First-principles data

According to SevenNet-0 (machine-learned potential), Pb2TiSnO6 (space group I4mm, No. 107) has an E_f of -1.87 eV/atom.

According to LDA, ordered Si2.5Ge0.5C2 (space group P3m1, No. 156) (remark: doubtful: it includes the strain energy of another functional's geometry) has an E_f of 0.00 eV/atom.

According to SevenNet-l3i5 (machine-learned potential), SnPbSi2Ge4 (space group Pm) has an E_f of 0.10 eV/atom.

According to PBEsol, Sr3GaNbO7 (space group I4mm, No. 107) has an E_f of -2.78 eV/atom.

According to PBE+U, Cd2CrP2O9 (space group Cc) has an E_f of -2.19 eV/atom.

At the vdW-DF-cx level, YLuO3 (space group I4/mcm) shows an E_f of -3.53 eV/atom.

At the LDA level, Tl2NCl (space group Pmn21, No. 31) shows an E_f of -0.06 eV/atom.

At the r²SCAN level, Co2Ni3Cu2 (space group Cm, No. 8) (remark: doubtful: it includes the strain energy of another functional's geometry) shows an E_f of 0.06 eV/atom.